crystal; space group; case; method; result
orthorhombic Cd₂GeAs₄; Pnma; aluminum on the germanium site, 1 in every 4 substituted; DFT-r2SCAN; "cell parameter a 7.247 Å; lattice parameter b 7.501 Å; c-axis lattice parameter 12.75 Å; mean dopant–neighbour distance over the 4 closest atoms 2.460 Å; ΔV/V (per-atom volumes) -0.222 %"
LaPd4In2; -; (101) film, about 9 Å thick (on the ordered crystal's own axes); DFT-PBEsol; "cell parameter a 6.795 Å; lattice parameter b 8.858 Å; average nearest-neighbor distance ⟨dNN⟩ 2.727 Å; distance between the outermost atomic planes 6.815 Å"
monoclinic LaTl₂BiSe₄; P2/m; -; DFT-PBEsol; "cell parameter a 7.429 Å; lattice parameter b 4.294 Å; c-axis lattice parameter 7.898 Å"
cubic CdS; F4̄3m; selenium on the sulfur site, 1 in every 16 substituted; DFT-PBEsol; "cell parameter a 5.848 Å; mean dopant–neighbour distance over the 4 closest atoms 2.619 Å; ΔV/V (per-atom volumes) 0.822 %"
Mg2Al2S5; C2/m; -; r²SCAN+D3(BJ); "cell parameter a 6.349 Å; lattice parameter b 3.669 Å; c-axis lattice parameter 15.15 Å; density ρ 2.473 g/cm3; average nearest-neighbor distance ⟨dNN⟩ 2.319 Å; Al–neighbour distance averaged over the 4 closest atoms 2.278 Å"
cubic HfPdAgIn; F4̄3m; zinc on the indium site, 1 in every 8 substituted; DFT-r2SCAN; "cell parameter a 6.602 Å; mean dopant–neighbour distance over the 8 closest atoms 2.776 Å; ΔV/V (per-atom volumes) -1.048 %"
tetragonal Sc₄TiIr₅; P4/mmm; -; DFT-PBEsol; "cell parameter a 3.082 Å; c-axis lattice parameter 16.77 Å"
Mg3YRhNi7; Cm; Cd substituting for Mg (next to 1 Mg, 9 Ni, 3 Rh and 3 Y), 1 in 9; DFT-r2SCAN; "cell parameter a 8.378 Å; lattice parameter b 4.838 Å; c-axis lattice parameter 8.632 Å; mean dopant–neighbour distance over the 16 closest atoms 2.957 Å; ΔV/V (per-atom volumes) 0.302 %"
hexagonal H₄FeNBr₃; P6₃; sulfur on the nitrogen site, 1 in every 4 substituted; DFT-r2SCAN; "cell parameter a 7.612 Å; c-axis lattice parameter 6.180 Å; mean dopant–neighbour distance over the 4 closest atoms 1.588 Å"
Hg2SnSiAs4; Fmm2; -; DFT-r2SCAN; "cell parameter a 8.288 Å; lattice parameter b 8.288 Å; c-axis lattice parameter 12.26 Å; density ρ 6.685 g/cm3; average nearest-neighbor distance ⟨dNN⟩ 2.486 Å; Si–neighbour distance averaged over the 4 closest atoms 2.391 Å"
orthorhombic Na₂FeBr₄; Cmmm; selenium on the bromine site (4-fold site), 1 in every 16 substituted; DFT-r2SCAN; "cell parameter a 8.416 Å; lattice parameter b 11.55 Å; c-axis lattice parameter 4.125 Å; mean dopant–neighbour distance over the 4 closest atoms 2.662 Å; ΔV/V (per-atom volumes) 1.649 %"
orthorhombic Pt₃Pd₁₃; Amm2; -; DFT-r2SCAN; "cell parameter a 7.861 Å; lattice parameter b 7.803 Å; c-axis lattice parameter 7.808 Å"
Ni5Cu3; R-3m; -; DFT-r2SCAN; "cell parameter a 4.953 Å; c-axis lattice parameter 12.19 Å"
L10 CoPt; P4/mmm; sodium on the cobalt site, 1 in every 16 substituted; DFT-PBEsol; "cell parameter a 2.667 Å; c-axis lattice parameter 3.692 Å; mean dopant–neighbour distance over the 12 closest atoms 2.715 Å; ΔV/V (per-atom volumes) 1.348 %"
orthorhombic Mg₃Au₂In; Pmc2₁; -; DFT-r2SCAN; "cell parameter a 4.415 Å; lattice parameter b 8.537 Å; c-axis lattice parameter 6.248 Å"
tetragonal MgAl₂Se₄; I4̄2m; tellurium on the selenium site, 1 in every 20 substituted; DFT-PBEsol; "cell parameter a 5.455 Å; c-axis lattice parameter 11.78 Å; mean dopant–neighbour distance over the 3 closest atoms 2.653 Å; ΔV/V (per-atom volumes) 1.351 %"